AM05 gives L12 Pt3Ge in Pm-3m a density of states N(E) averaged over approximately E<sub>F</sub> ± 0.2 eV of 0.389 states/eV per atom and a mean Fermi speed of 3.152 10⁵ m/s.
DFT (PBE) gives Ni<sub>3</sub>Co<sub>2</sub>Fe<sub>5</sub> in P2/m (uniaxially strained by +2% along [010]) a density of states N(E) averaged over approximately E<sub>F</sub> ± 0.2 eV of 0.943 states/eV per atom, a spin polarization ratio near the Fermi energy of -50.20 % and a max. atomic spin moment m<sub>s</sub> of 2.597 μB.
DFT (PBE) gives niobium metal in Im-3m a density of states N(E) averaged over approximately E<sub>F</sub> ± 0.2 eV of 1.537 states/eV per atom and a mean Fermi speed of 5.578 10⁵ m/s.
r2SCAN+rVV10 gives NbZr<sub>4</sub>N<sub>5</sub> in Immm a density of states N(E) averaged over approximately E<sub>F</sub> ± 0.2 eV of 0.361 states/eV per atom.
optB88-vdW predicts that a two-dimensional (2D) nanosheet of TiSeTe has a density of states N(E) averaged over approximately E<sub>F</sub> ± 0.2 eV of 0.396 states/eV per atom.
DFT (r2SCAN) predicts that α-gallium has a density of states N(E) averaged over approximately E<sub>F</sub> ± 0.2 eV of 0.178 states/eV per atom.
DFT (PBEsol) gives GaGe in I-4m2 a density of states N(E) averaged over approximately E<sub>F</sub> ± 0.2 eV of 0.453 states/eV per atom and a mean Fermi speed of 11.40 10⁵ m/s.
MS2 predicts that HfWSi4 in F222 has a density of states N(E) averaged over approximately E<sub>F</sub> ± 0.2 eV of 0.245 states/eV per atom.
LDA+SOC gives Ge3C in C2/m a density of states N(E) averaged over approximately E<sub>F</sub> ± 0.2 eV of 0.078 states/eV per atom.
DFT (PBE) predicts that Al<sub>6</sub>CuIr in P-6m2 has a density of states N(E) averaged over approximately E<sub>F</sub> ± 0.2 eV of 0.339 states/eV per atom.
DFT-LDA predicts that NiAs-type nickel(II) telluride in P6<sub>3</sub>/mmc (-0.5% equibiaxial strain in (0001)) has a density of states N(E) averaged over approximately E<sub>F</sub> ± 0.2 eV of 0.601 states/eV per atom, a strain energy of 0.508 meV atom⁻¹ and a mean in-plane normal stress in the tension-positive convention of -0.983 GPa.
DFT (PBEsol) predicts that ordered Hf<sub>0.5</sub>Ti<sub>0.5</sub>Si in Pmmm has a density of states N(E) averaged over approximately E<sub>F</sub> ± 0.2 eV of 0.492 states/eV per atom and a mean Fermi speed of 4.587 10⁵ m/s.
AM05 predicts that LaNbCoAu in Amm2 has a density of states N(E) averaged over approximately E<sub>F</sub> ± 0.2 eV of 0.884 states/eV per atom and a mean Fermi speed of 2.986 10⁵ m/s.
PBEsol+SOC gives InPb in Pm-3m a density of states N(E) averaged over approximately E<sub>F</sub> ± 0.2 eV of 0.471 states/eV per atom and a mean Fermi speed of 12.16 10⁵ m/s.
r2SCAN+SOC gives InAuLa in P-62m a density of states N(E) averaged over approximately E<sub>F</sub> ± 0.2 eV of 0.435 states/eV per atom.
PW91 gives ordered Hf<sub>0.5</sub>Ti<sub>0.5</sub>Ge in Cmmm (under biaxial strain of +2.25% in the (100) plane, other dimensions fixed) a density of states N(E) averaged over approximately E<sub>F</sub> ± 0.2 eV of 0.468 states/eV per atom.